Q: What does LDA give for NaNbSe2 (space group P-6m2) (remark: doubtful: it includes the strain energy of another functional's geometry)?
A: The formation energy is -1.07 eV per atom.

Q: What does WC give for In2Ga3As4Sb (space group R3m) (remark: doubtful: it includes the strain energy of another functional's geometry)?
A: The formation energy is -0.21 eV per atom.